When ordered PbS$_{0.6}$Te$_{0.4}$ [I$\bar{4}$m2] is calculated with DFT-r2SCAN (remark: doubtful), the mean electron effective mass is 1.81 m_e.
When Na$_2$ZnHfSeS$_3$ [Cm] is calculated with DFT-PBEsol, the mean electron effective mass is 0.65 m_e.
We ran LDA+U on LaInCu2O4 [P-3m1] and found that its mean electron effective mass is 0.45 m_e.
We ran OFR2 on MgBeCd$_4$Se$_2$Te$_4$ [C2] and found that its mean electron effective mass is 0.12 m_e.
We ran SCAN+rVV10 on MnZnSe$_2$ [P$\bar{4}$m2] (remark: not the ground state) and found that its mean electron effective mass is 0.82 m_e.
We ran DFT (LDA) on Rb$_2$GeCl$_2$Br$_4$ [C2/m] and found that its mean electron effective mass is 0.38 m_e.
We ran DFT-PBEsol on BaGeF$_4$ [P4/mmm] and found that its mean electron effective mass is 0.56 m_e.
When Al$_5$Bi$_2$AsSe$_3$ [Pmm2] is calculated with MS1, the mean electron effective mass is 0.17 m_e.
We ran SCAN+rVV10 on ZnP$_2$ [Pna2$_1$] and found that its mean electron effective mass is 0.47 m_e.
We ran AM05 on Al2PBi [I-42d] (remark: doubtful) and found that its mean electron effective mass is 0.32 m_e.
When CdMgZn2Te4 [I-4] is calculated with DFT-PBEsol, the mean electron effective mass is 0.10 m_e.
When SrAl$_2$C$_2$ [P$\bar{3}$m1] is calculated with DFT (LDA), the mean electron effective mass is 0.35 m_e.